First-principles data

compound & symmetry & measured & method & result \\
\hline
Ti9Fe2Ru18B8 & P4/mbm & Ti9Fe2Ru18B8 (phase not stated): saturation moment per atom = 0.0324 μB (5 K, at 7 T) & r2SCAN & maximum local magnetic moment 3.14 μB; spontaneous magnetization 0.00 T; absolute spin polarisation at the Fermi level 0.00 % \\
VPd₅ & Cmmm, #65 & - & r2SCAN & maximum local magnetic moment 1.59 μB; spontaneous magnetization 0.00 T; absolute spin polarisation at the Fermi level 0.00 %; min(E_non-FM) − EFM -16 meV per magnetic atom \\
Cr₂Ge & P-3m1, #164 & - & r2SCAN & maximum local magnetic moment 3.05 μB; spontaneous magnetization 0.00 T; min(E_non-FM) − EFM -388 meV per magnetic atom \\
CuNiO₂ & C2/m, #12 & - & r²SCAN+U & maximum local magnetic moment 1.64 μB; spontaneous magnetization 0.00 T; min(E_non-FM) − EFM -109.9 meV per magnetic atom \\